[SevenNet-0 (machine-learned potential)] La4GeTeSe2 in I4/mmm (remark: without LO-TO splitting): highest-frequency Γ mode without LO–TO splitting = 185 cm-1
[LAK] BaCa2Zn2CdIn in R3m (remark: doubtful: it includes the strain energy of another functional's geometry): formation energy per atom = -0.3 eV/atom
[PBEsol] ZnAsP in P3m1: frequency of the lowest Γ-point optical mode (negative values denote imaginary frequencies) = 122.6 cm-1
[PBEsol] ordered InAs0.5P0.5 in Imma: D(E) averaged from about 0.4 eV below to about 0.4 eV above EF = 0.451 states/eV per atom, energy difference ΔE with respect to the P4/nmm ordered configuration = 0.897 meV/atom
[PBEsol] YRh2GaSn in P4/nmm: D(E) averaged from about 0.2 eV below to about 0.2 eV above EF = 0.710 states/eV per atom
[WC] MnPd in P4/mmm, P = 12 GPa (remark: not the ground state; doubtful: the average over energy may be far from the value at the Fermi level itself, and can even change the other way): D(E) averaged from about 0.2 eV below to about 0.2 eV above EF = 0.491 states/eV per atom
[PBEsol] Mg3Pb3Se5Te in P3m1: D_calc = 5.212 g cm⁻³, average nearest-neighbor distance ⟨dNN⟩ = 2.713 angstrom, a = 4.284 angstrom, c = 24.39 angstrom, mean Pb-site bond distance (CN = 4) = 2.979 angstrom
[rVV10] C7H7NO3Te in P-1: bulk modulus = 16 GPa
[HSE06@PBE] ordered Mo0.5W0.5O3 in P4mm, -1.6% [110] uniaxial strain: theoretical electronic band gap = 1.5 eV
[r²SCAN] Ti7CoCu8 in Pmm2, +3% [001] uniaxial strain: longest Co bond length in the first coordination shell = 3.134 angstrom, mean transverse normal strain = -1.140 %
[PET-OMAD-S (machine-learned potential)] PdCu2Sn4 in C2/m: Voigt–Reuss–Hill shear modulus = 30.06 GPa, Hill Young's modulus EH = 80.66 GPa, Poisson's ratio νH in the Hill approximation = 0.342, longitudinal sound velocity vl (polycrystalline) = 3.808 km/s, transverse sound velocity vt of the polycrystalline aggregate = 1.868 km/s, θD from elastic constants = 232.0 K
[r2SCAN+rVV10] In2ZrCl6 in P-31m, P = 1.5 GPa: mean atomic volume = 29 A^3/atom
[evGW0@r2SCAN] KInBr3 in R3, fixed KInCl3 cell: theoretical minimum direct band gap = 3.112 eV
[AM05] ZnNiO2 in Pmmm: total magnetic moment per atom = 0.0 μB/atom
[PBEsol] TiMnSe4 in C2/m: total magnetic moment per atom = 0.5 μB/atom
[r²SCAN] MgSnPSb in I212121: mean atomic volume = 29 A^3/atom
[HSE06] CdMn3Se2Te2 in R3m, at 2 GPa (remark: not the ground state): total magnetic moment per atom = 1.9 μB/atom
[WC] AuCuAs2O2Se2 in P-4m2: theoretical electronic band gap = 0.0 eV
[WC] LaO2 in C2/m: mean atomic volume = 15 A^3/atom
[SevenNet-l3i5 (machine-learned potential)] PbSn4Se5 in C2/m, +2.4% (001) biaxial strain: mean atomic volume = 29 A^3/atom
[rVV10] Ge6H14O5 in C2, P = 3 GPa: mh* (harmonic average over directions) = 1.576 m₀
[r2SCAN+D3(BJ)] 2H-tantalum disulfide, +0.5% (0001) biaxial strain: D(E) averaged from about 0.2 eV below to about 0.2 eV above EF = 0.773 states/eV per atom, elastic strain energy = 0.883 meV/atom, average in-plane stress (tensile positive) = 1.350 GPa
[HISS] UMn2Ge2 in I4/mmm, +1.2% biaxial strain in the (001) plane: D(E) averaged from about 0.2 eV below to about 0.2 eV above EF = 0.249 states/eV per atom, spin polarization near the Fermi level = -10.02 %, maximum site-projected spin moment = 4.232 μ_B
[evGW@r2SCAN] Bi3S3O2 in I4/mmm, at 1 GPa: theoretical minimum direct band gap = 0.816 eV
[PBEsol] PaRu2In in Fm-3m, -1.6% (001) biaxial strain (remark: doubtful: the average over energy may be far from the value at the Fermi level itself, and can even change the other way): D(E) averaged from about 0.2 eV below to about 0.2 eV above EF = 0.541 states/eV per atom, avg. Fermi velocity vF = 2.883 10⁵ m/s
[PBEsol] AuCu7 in Fm-3m: formation energy per atom = 0.0 eV/atom
[PET-MAD-S 1.6 (machine-learned potential)] BaSrAu2Sn in Imm2, ordered Imm2 structure with 47% unlike-atom pairs: transverse sound velocity vt of the polycrystalline aggregate = 1.448 km/s, θD from elastic constants = 157.6 K
[SCC-DFTB+LJ (tight binding)] C18H16S2 in P21/c, P = 4.5 GPa (remark: doubtful): mh* (harmonic average over directions) = 3.002 m₀
[r²SCAN] Al5N4P in I-4m2: D(E) averaged from about 0.2 eV below to about 0.2 eV above EF = 0.045 states/eV per atom
[optB88-vdW] Ti2Ta2W2C3 in C2/m (remark: doubtful): D(E) averaged from about 0.2 eV below to about 0.2 eV above EF = 0.327 states/eV per atom
[r2SCAN+SOC] ZnRhSi2 in P4/nmm: formation energy per atom = -0.3 eV/atom
[PBEsol] MoRh4Cu in I422: formation energy per atom = 0.2 eV/atom